tetragonal SrZn$_{12}$ [No. 139] was studied in DFT (r2SCAN), where its mean Bader basin volume V$_{Bader}$ of Sr equals 17.9 Å^3 and its mean Bader basin volume V$_{Bader}$ of Zn equals 15.7 Å^3.

Within DFT (r2SCAN), tetragonal Pd$_{15}$ZnBi$_4$ [No. 123] is found to have a plasma frequency of 2.81 eV, a Fermi velocity v$_F$ (rms) of 3.41 ×10⁵ m/s, a ρ$_{0λ}$ product of 23.9 ×10⁻¹⁶ Ω m², a minimum unscreened plasma frequency of 2.16 eV, a Drude plasma energy (maximum over directions) of 3.08 eV and a ρλ along the most favorable axis of 20.1 ×10⁻¹⁶ Ω m².